Simulation summary

AmBr$_{6}$Cs$_{2}$Na in #225 was studied in r²SCAN+rVV10, where its calculated smallest direct gap equals 0.54 eV and its bandgap calculated with spin–orbit coupling (SOC) equals 0.37 eV.

Within r2SCAN, CrMgRh$_{2}$ in #123 is found to have a formation energy of -0.33 eV atom⁻¹.

Li$_{2}$S$_{3}$SeTl$_{2}$ in #5 was studied in r2SCAN, where its V/N equals 24.6 Å³/atom.

SrCaHfSnO6 in F-43m was studied in r2SCAN, where its linear pressure coefficient of E$_{g}$ equals 55.2 meV/GPa, its calculated change in band gap per unit volumetric strain equals -9.59 eV, its calculated direct-gap volume deformation potential a$_{V}$ equals -9.59 eV and its bulk modulus −V(∂P/∂V) equals 174 GPa.